First-principles data

DFT (PBEsol) predicts that PbSi<sub>5</sub>C<sub>3</sub>Ge<sub>3</sub> (space group Pm, no. 6) has a density of states within about 0.4 eV of the Fermi energy of 0.177 states/eV per atom.

DFT (PBEsol) predicts that C15 MgZn<sub>2</sub> has a density of states within about 0.2 eV of the Fermi energy of 0.235 states/eV per atom.

PBE0@PBE gives ordered MoSe<sub>0.5</sub>Te<sub>1.5</sub> (space group P-6m2, no. 187) a calculated direct gap E<sub>g</sub>,dir of 1.620 eV.

DFT (PBEsol) gives PbGeTi2O6 (space group P4/mmm) (remark: doubtful) an average electron effective mass of 0.64 m₀.

DFT-LDA gives Ga<sub>3</sub>P<sub>2</sub>Sb (space group P3m1, no. 156) an atomic volume of 22.3 Å³/atom.

DFT (PBEsol) predicts that an ultrathin sheet of ordered SiAs<sub>0.5</sub>P<sub>0.5</sub> (-2% in-plane biaxial strain) has an EA of 3.83 eV.

DFT (PBEsol) predicts that an ultrathin sheet of ScBiSb<sub>2</sub>Te<sub>6</sub> (+1.5% in-plane biaxial strain) (remark: doubtful) has a valence band maximum below the vacuum level of 4.95 eV.

DFT (PBE) gives 4H-silicon carbide (at a pressure of 15 GPa) a calculated electronic band gap of 2.23 eV. In experiments on SiC (4H, P63mc) at ambient pressure, the band gap is 3.26 eV (below 5 K).

DFT (PBEsol) predicts that Rb<sub>2</sub>DyCuCl<sub>6</sub> (space group Fm-3m, no. 225) has an atomic volume of 26.3 Å³/atom.

DFT (PBE) predicts that Ca3Ni7C2 (space group P63/mmc) has a net magnetic moment μ of 0.00 Bohr magnetons per atom.

DFT (PBE) gives Ni<sub>6</sub>GaBi (space group Pmm2, no. 25) ((010) biaxial strain, ε = +1.5%) (remark: doubtful) a density of states within about 0.2 eV of the Fermi energy of 0.829 states/eV per atom.

DFT-LDA predicts that Ga<sub>3</sub>N<sub>2</sub>As (space group P3m1, no. 156) ((0001) biaxial strain, ε = -1%) has a calculated electronic band gap of 0.00 eV.

PET-OMat-S (machine-learned potential) predicts that RuPt (space group P-6m2) (-1.5% biaxial strain in the (11-20) plane) has an atomic volume of 14.5 Å³/atom.

PBEsol+D3(BJ) predicts that Na4SnO3 (space group Cc) has a directionally averaged hole effective mass (harmonic mean) of 2.022 m₀.

DFT-LDA predicts that SnMoSe<sub>4</sub> (space group P3m1, no. 156) has an atomic volume of 22.4 Å³/atom.

PBEsol+D3(BJ) gives ordered Ga<sub>0.5</sub>Al<sub>0.5</sub>As (space group Pmc2<sub>1</sub>, no. 26) an atomic volume of 22.4 Å³/atom.

GFN1-xTB (tight binding) predicts that bct tin (space group I4/mmm, no. 139) (Immm starting geometry) has an E − E<sub>β</sub>-Sn of -495.3 meV per atom.

HSE06@PBE predicts that rutile germanium dioxide (space group P4<sub>2</sub>/mnm, no. 136) (+2% biaxial (100) strain at constant perpendicular cell length) has a calculated electronic band gap of 2.36 eV. Experimentally, unstrained GeO2 (rutile, P42/mnm) has a band gap of 4.68 eV.

DFT (PBEsol) predicts that a sheet of As2Se3 (+1.2% uniaxial strain along a shortest lattice vector) has an EA of 4.56 eV.

MACE-MPA-0 (machine-learned potential) gives Pt<sub>4</sub>GeV (space group P-6m2, no. 187) ((0001) biaxial strain, ε = -2.4%) an atomic volume of 15.2 Å³/atom.

PBE+D3(BJ) predicts that CaCdBr4 (space group P2/m) (remark: without LO-TO splitting) has a maximum zone-center phonon frequency (no LO-TO splitting) of 224 cm⁻¹.

GFN1-xTB (tight binding) gives CoNi3Si8 (space group Cmmm) an atomic volume of 14.5 Å³/atom.

optB88-vdW gives titanium nitride (space group Fm-3m, no. 225) (constrained to the ZrN lattice) a density of states within about 0.2 eV of the Fermi energy of 0.628 states/eV per atom, a mean Fermi velocity ⟨v<sub>F</sub>⟩ of 5.110 10⁵ m/s, a polycrystalline shear modulus in the Voigt-Reuss-Hill approximation of 81.43 GPa, a Hill-averaged Young's modulus of 184.0 GPa, a c<sub>11</sub> of 141.0 GPa and a c<sub>12</sub> of 53.83 GPa. When unstrained TiN (cubic, Fm-3m) is measured, the shear modulus is 192 GPa. When unstrained TiN (rock-salt, Fm-3m) is measured, the Young's modulus is 466 GPa.

PBE+SOC predicts that In<sub>2</sub>ScAl<sub>2</sub>N<sub>5</sub> (space group R3m, no. 160) (constrained to the In<sub>2</sub>GaAl<sub>2</sub>N<sub>5</sub> lattice) has a calculated direct gap E<sub>g</sub>,dir of 1.490 eV.